First-principles data

HSE06-D3(BJ)//r2SCAN+rVV10 run on otherwise adsorbate-free AlN(10-10) surface, reaction H2O(g) + Cl* → OH* + HCl(g) (exchange with a surface group; the molecule's H atom bonds to the surface group's Cl atom, and the rest of the molecule stays on the surface) at a surface Al atom, a neighbouring N bears H, 1.23 nm² cell (remark: not checked against measurements) finished: adsorption energy before reaction (negative if bound) = 0.05 eV, energy of reaction between isolated reactants and isolated products = 0.80 eV, product-complex energy relative to the separated reactants (products adsorbed, not yet desorbed) = -0.03 eV, product desorption energy = 0.83 eV
r2SCAN+rVV10 run on α-Al2O3(0001) slab with a fluorinated surface holding 10.2 F per nm², ligand transfer F* + HI → I* + HF, which hands I to a top Al atom (originally bonded to 2 O and 2 F), 1.37 nm² cell (remark: not checked against measurements; the starting site has a lower form) finished: adsorption energy before reaction (negative if bound) = -0.34 eV, E_rxn, isolated reactants to isolated products = 0.28 eV, final-state energy before desorption, relative to the separated reactants = 0.04 eV, E_des of the gaseous product = 0.24 eV
rev-vdW-DF2//r2SCAN+rVV10 run on α-quartz SiO2(10-10) with 7.6 vicinal silanols per nm², etch step (*O)Si(OH)3 + H2O(g) → *OH + Si(OH)4(g) (H2O breaking the last Si-O back bond, with a neighbouring group of the surface as the proton's relay; once the site has reacted with 2 H2O), 1.31 nm² cell (remark: not checked against measurements) finished: reactant adsorption energy (negative if bound) = -0.77 eV, E(separated products) − E(separated reactants) = 0.75 eV, reaction energy from separated reactants to separated products at the most favorable site found = 0.71 eV, adsorbed product complex energy with respect to the isolated reactants = -0.30 eV, desorption energy of the gas-phase product = 1.04 eV
HSE06-D3(BJ)//r2SCAN+rVV10 run on clean Si(111) (2×2) reconstructed with adatoms, reaction SiCl4(g) → SiCl3* + Cl* (dissociative adsorption; SiCl3 goes to the Si rest atom and Cl to the Si adatom) at an adatom and the nearest rest atom (bare Si and bare Si), 1.54 nm² cell (remark: not checked against measurements) finished: reactant adsorption energy (negative if bound) = -0.68 eV, energy change on forming the product from the separated reactants = -2.73 eV
rev-vdW-DF2//r2SCAN+rVV10 run on amorphous Si3N4 surface terminated with 4.3 NH2 and 4.3 NH per nm², etch step (*N)2SiF2 + HF(g) → (*N)SiF3 + *NH (HF breaking the Si-N back bond; once the site has reacted with 1 HF), at the Si that starts bonded to F at 1.59, F at 1.60, N at 1.72 and N at 1.73 Å, whose 1.72 Å bond breaks, 1.16 nm² cell (remark: not checked against measurements; one patch of a glass that a learned potential made; one site of one small amorphous model; the surface is metastable, as it has a lower form) finished: reactant adsorption energy (negative if bound) = -0.76 eV, ΔE_rxn (separated reactants → product, best site found) = -1.33 eV
r2SCAN+rVV10 run on BaF2(111), ligand transfer F* + Hacac → acac* + HF, which hands acac to a top Ba atom (originally bonded to 7 F), 1.48 nm² cell (remark: not checked against measurements) finished: adsorption energy before reaction (negative if bound) = -0.85 eV, E_rxn, isolated reactants to isolated products = 0.26 eV, final-state energy before desorption, relative to the separated reactants = -0.54 eV, E_des of the gaseous product = 0.80 eV
rev-vdW-DF2//r2SCAN+rVV10 run on clean InN(10-10), reaction AlCl3(g) → AlCl2* + Cl* (dissociative adsorption; AlCl2 goes to the N atom and Cl to the In atom) at two top atoms that face each other across a trough (bare In and bare N), 1.61 nm² cell (remark: not checked against measurements) finished: adsorption energy before reaction (negative if bound) = -3.36 eV, E_rxn (product vs. separated reactants) = -3.52 eV
r2SCAN+rVV10 run on GaN(10-10) clean surface, reaction SiH2Cl2(g) → SiH2Cl* + Cl* (dissociative adsorption; SiH2Cl goes to the Ga atom and Cl to the N atom) at two top atoms that face each other across a trough (bare Ga and bare N), 1.32 nm² cell (remark: not checked against measurements) finished: adsorption energy before reaction (negative if bound) = -0.75 eV, E_rxn (product vs. separated reactants) = 1.06 eV